DFT results

Q: What does r²SCAN give for Na₄Rh₃VS₈ in R-3m?
A: The formation enthalpy is -1.02 eV per atom.

Q: What does r2SCAN+rVV10 shifted to the HSE06 gap give for TeSe2 in C2/m?
A: The n(589 nm) at 3° from the a axis is 3.02, the refractive index (589 nm, nearly ⊥ ab plane) is 5.13 and the index of refraction along b at a wavelength of 589 nm is 5.38.